Calculations on a free-standing (101) film of 2 cation layers cut from rutile (P42/mnm) TiO2 (bare) with r2SCAN+rVV10 (remark: not checked against measurements) yield a surface formation energy (mean of both faces) of 1.3 J/m² and a magnitude of the vacuum-level offset between the two faces of 0.00 eV.
Calculations on an unsupported 8-cation-layer (101) slab cleaved from ferroelectric o-HfO2 (Pca21) (polarization along c, per 36 Å² cell: 1 H2O on each side, 1 H⁺ removed from the positive side and added to the negative side) with r2SCAN on r2SCAN+rVV10 geometries (remark: not checked against measurements) yield a surface formation energy (mean of both faces, relative to the crystal and free H2O at 0 K) of 0.9 J/m², an energy with respect to the bulk monoclinic (P21/c) phase and isolated H2O at 0 K of 325.4 meV per cation, a bulk energy of the parent phase with respect to monoclinic P21/c bulk of 61.7 meV per cation and an energy change per cell on H2O uptake, relative to the bare film (negative if favourable) of -5.314 eV.
Calculations on a free-standing (010) film of 6 cation layers cut from polar orthorhombic (Pca21) Hf0.5Zr0.5O2 (polar axis c, Hf and Zr in alternate planes, with 1 HCl taken up on each face per 27 Å² cell) with PBEsol on r2SCAN+rVV10 geometries (remark: not checked against measurements) yield a surface formation energy (mean of both faces, relative to the crystal and free HCl at 0 K) of 0.6 J/m², an energy with respect to the bulk monoclinic (P21/c) phase and isolated HCl at 0 K of 230.4 meV per cation, a bulk energy of the parent phase with respect to monoclinic P21/c bulk of 55.2 meV per cation and an integral adsorption energy per HCl, starting from the uncovered film (negative for exothermic uptake) of -1.941 eV.
Calculations on an unsupported 6-cation-layer (100) slab cleaved from ferroelectric o-ZrO2 (Pca21) (polar axis along c, under +3% biaxial strain, clean surfaces) with HSE06 on r2SCAN+rVV10 geometries (remark: not checked against measurements; it may have no barrier to the lower form; only metastable) yield a surface formation energy (mean of both faces, relative to the equally strained crystal) of 1.5 J/m², an energy with respect to strain-free monoclinic bulk (P21/c) of 567.3 meV per cation and a magnitude of the vacuum-level offset between the two faces of 0.14 eV.
With r2SCAN+rVV10, we obtain for a free-standing (110) film of 10 cation layers cut from rock salt (Fm-3m) MgO (2×2 cell, with 1 × (O replaced by 2 F) on each face per 50 Å² cell) (remark: not checked against measurements) a surface formation energy (mean of both faces, relative to the crystal and free HF and H2O at 0 K) of 1.5 J/m², an energy relative to the bulk rock salt (Fm-3m) phase and free HF and H2O at 0 K of 231.7 meV per cation, a reaction energy ΔE_r of the pristine film with HF, releasing H2O, per O replaced by 2 F (negative if favourable) of -3.734 eV, a magnitude of the vacuum-level offset between the two faces of 0.00 eV and an ionization energy shift with respect to the bare film (referenced to the bulk band edge, average of both faces) of 0.96 eV.
Calculations on the (10-10) surface of Ru in P63/mmc (unreconstructed, terrace ending in a close pair of planes) with LDA on rescaled PBEsol geometries (remark: not checked against measurements) yield a surface formation energy of 3.6 J/m².
With r2SCAN+rVV10 on rescaled PBEsol geometries, we obtain for the (11-24) surface plane of cobalt (Co) in No. 194 (unreconstructed (0001) vicinal) (remark: not checked against measurements) a surface formation energy of 3.0 J/m². Experimentally, Co (Fm-3m) has a mean surface energy of 1.95 J/m² (solid at melting point).
With r2SCAN+rVV10//rev-vdW-DF2, we obtain for the (111) surface plane of hafnium monosilicide (HfSi) in No. 62 (outer planes as cut: Si/Si/Hf/Si at depths of 0.0/0.4/1.0/1.2 Å, axes: 6.9 × 3.8 × 5.2 Å) (remark: not checked against measurements) a surface formation energy (at mid-range chemical potentials) of 2.1 J/m².
With LDA on r2SCAN+rVV10 geometries, we obtain for a freestanding (001)-oriented film of SnO2 in the α-PbO2 structure (Pbcn, 5 cation layers thick) (indices defined for lattice constants 4.7, 5.7, 5.2 Å, nothing adsorbed) (remark: not checked against measurements) a surface formation energy (mean of both faces) of 1.8 J/m², an energy relative to bulk rutile (P42/mnm) of 636.9 meV per cation, a parent-crystal energy referenced to the bulk P42/mnm rutile phase of 36.8 meV per cation and a magnitude of the vacuum-level offset between the two faces of 0.00 eV.
With LDA on rescaled PBEsol geometries, we obtain for the (3 2 -1)-oriented surface of tungsten disilicide (WSi2) (C11b structure, unreconstructed, vicinal to (110), second lowest-energy edge termination in PBEsol at midway chemical potentials, whose least coordinated atom is Si with 5 neighbours, with 1 more Si atom per period than the crystal and its terraces would have) (remark: not checked against measurements) a surface formation energy (chemical potentials midway between the pure elements' limits) of 2.7 J/m².
With optB88-vdW//rev-vdW-DF2, we obtain for the (110) surface plane of AlPd in No. 198 (outer planes as cut: Pd/AlPd/Al/Al at depths of 0.0/0.7/1.4/1.8 Å) (remark: not checked against measurements) a surface formation energy of 1.8 J/m².
Calculations on the (10-11) surface plane of pentatitanium trisilicide (Ti5Si3) in No. 193 (outer planes as cut: Ti/Si/Ti2/Si at depths of 0.0/0.1/0.7/1.2 Å) with rev-vdW-DF2 (remark: not checked against measurements) yield a surface formation energy (at mid-range chemical potentials) of 2.5 J/m², a surface formation energy (Si-poor limit) of 2.4 J/m² and a surface formation energy (Si-rich limit) of 2.5 J/m².
Calculations on the (211) surface of Al3Ta in I4/mmm (outer planes as cut: Al/Al/Ta/Al at depths of 0.0/0.4/0.8/1.3 Å, axes: 3.8 × 3.8 × 8.6 Å) with optB88-vdW//rev-vdW-DF2 (remark: not checked against measurements) yield a surface formation energy (at mid-range chemical potentials) of 2.1 J/m².
Calculations on a freestanding AlN thin film with (10-10) orientation and 6 cation layers derived from the wurtzite structure (P63mc) ((2×1) cell, 2 H2O(ads)/31 Å² on each side) with r2SCAN on r2SCAN+rVV10 geometries (remark: the same calculation in r2SCAN+rVV10 missed its lab check) yield a surface formation energy (mean of both faces, relative to the crystal and free H2O at 0 K) of -1.0 J/m² and an integral adsorption energy per H2O, starting from the uncovered film (negative for exothermic uptake) of -3.304 eV.
Calculations on the (102) surface plane of molybdenum disilicide (MoSi2) in No. 139 (outer planes as cut: Si/Si/Mo/Si at depths of 0.0/0.4/0.8/1.2 Å, axes: 3.2 × 3.2 × 7.9 Å) with rev-vdW-DF2 (remark: not checked against measurements) yield a surface formation energy (at mid-range chemical potentials) of 2.6 J/m², a surface formation energy (Si-poor limit) of 2.8 J/m² and a surface formation energy (Si-rich limit) of 2.5 J/m².
Calculations on the (701) surface plane of molybdenum (Mo) in No. 229 (unreconstructed (100) vicinal) with r2SCAN+rVV10 on rescaled PBEsol geometries (remark: not checked against measurements) yield a surface formation energy of 3.8 J/m². When Mo (bcc, Im-3m) is measured, the mean surface energy is 2.2 J/m².
With r2SCAN+rVV10//rev-vdW-DF2, we obtain for the (11-20) surface plane of tantalum disilicide (TaSi2) in No. 181 (outer planes as cut: Si2/Ta2Si2/TaSi2/Si2 at depths of 0.0/0.1/1.3/2.4 Å) (remark: not checked against measurements) a surface formation energy of 2.4 J/m².
Calculations on the (211) surface plane of vanadium trialuminide (VAl3) in No. 139 (outer planes as cut: Al/Al/Al/V at depths of 0.0/0.4/0.8/1.2 Å, axes: 3.8 × 3.8 × 8.3 Å) with r2SCAN+rVV10//rev-vdW-DF2 (remark: not checked against measurements) yield a surface formation energy (at mid-range chemical potentials) of 2.0 J/m².
With RPBE on rescaled PBEsol geometries, we obtain for the (2 2 -1) surface of RuAl in Pm-3m (unreconstructed, vicinal to (110), lowest-energy edge termination in PBEsol at midway chemical potentials, whose least coordinated atom is Al with 7 neighbours, with 0.5 more Al atoms per period than the crystal and its terraces would have) (remark: not checked against measurements) a surface formation energy (chemical potentials midway between the pure elements' limits) of 2.1 J/m².
With r2SCAN+rVV10, we obtain for a free-standing (001) film of 6 cation layers cut from θ (C2/m) Al2O3 (indexed on a 11.8 × 2.9 × 5.6 Å cell, bare) (remark: not checked against measurements; it may have no barrier to the lower form; only metastable) a surface formation energy (mean of both faces) of 2.7 J/m², an energy relative to the bulk α (corundum, R-3c) phase of 561.8 meV per cation, an energy relative to the most stable structure found for this film of 6 meV per cation and a magnitude of the vacuum-level offset between the two faces of 0.00 eV.
Calculations on the (210) surface plane of nickel disilicide (NiSi2) in No. 225 (outer planes as cut: Si2/Ni/Si2/Ni at depths of 0.0/0.6/1.2/1.8 Å) with RPBE//rev-vdW-DF2 (remark: not checked against measurements) yield a surface formation energy (at mid-range chemical potentials) of 1.0 J/m².
Calculations on a β-Ga2O3(100) slab in vacuum (6 cation layers, bulk space group C2/m) (indexed on a 12.2 × 3.0 × 5.8 Å cell, 2×1 cell, with 1 × (O replaced by 2 Cl) on each face per 35 Å² cell) with one-shot HSE06 on r2SCAN+rVV10 orbitals and geometries (remark: not checked against measurements) yield a surface formation energy (mean of both faces, relative to the crystal and free HCl and H2O at 0 K) of 0.4 J/m², an energy relative to the bulk β (C2/m) phase and free HCl and H2O at 0 K of 65.9 meV per cation, a reaction energy ΔE_r of the pristine film with HCl, releasing H2O, per O replaced by 2 Cl (negative if favourable) of -0.396 eV and an ionization energy shift with respect to the bare film (referenced to the bulk band edge, average of both faces) of 1.86 eV.
With r2SCAN on r2SCAN+rVV10 geometries, we obtain for a free-standing (01-11) film of 8 cation layers cut from hexagonal (P-3m1) La2O3 (indexed on a 3.9 × 3.9 × 6.1 Å cell, bare) (remark: not checked against measurements) a surface formation energy (mean of both faces) of 0.8 J/m², an energy relative to the bulk hexagonal (P-3m1) phase of 160.1 meV per cation and a magnitude of the vacuum-level offset between the two faces of 0.00 eV.
With DFT-PBEsol, we obtain for the (553) surface plane of aluminum (Al) in No. 225 (unreconstructed (111) vicinal) (remark: not checked against measurements) a surface formation energy of 1.1 J/m². Experiment gives Al (Fm-3m) a mean surface energy of 0.98 J/m² (solid-vapor surface).
With RPBE//rev-vdW-DF2, we obtain for the (011) surface plane of zirconium disilicide (ZrSi2) in No. 63 (outer planes as cut: Zr/Si2/Zr/Si at depths of 0.0/0.5/1.0/1.2 Å, axes: 3.7 × 14.8 × 3.7 Å) (remark: not checked against measurements) a surface formation energy (at mid-range chemical potentials) of 1.6 J/m².
With r2SCAN+rVV10//rev-vdW-DF2, we obtain for the (11-20) surface plane of vanadium disilicide (VSi2) in No. 180 (outer planes as cut: VSi2/V2Si2/Si2/VSi2 at depths of 0.0/1.1/1.2/2.3 Å) (remark: not checked against measurements) a surface formation energy of 2.6 J/m².
Calculations on the (110) surface plane of AlCu in No. 12 (outer planes as cut: Al/Al/Cu/Al at depths of 0.0/0.5/0.9/1.3 Å, axes: 12.1 × 4.1 × 6.9 Å) with RPBE//rev-vdW-DF2 (remark: not checked against measurements) yield a surface formation energy (at mid-range chemical potentials) of 1.3 J/m².
With LDA on rescaled PBEsol geometries, we obtain for the (331) surface plane of titanium mononitride (TiN) in No. 225 (unreconstructed, vicinal to N-terminated (111), most stable step-edge termination (PBEsol, mid-range chemical potentials), lowest-coordinated atom 3-fold N, deficit of 0.67 N atoms per period relative to bulk plus terraces) (remark: not checked against measurements) a surface formation energy (chemical potentials midway between the pure elements' limits) of 3.5 J/m².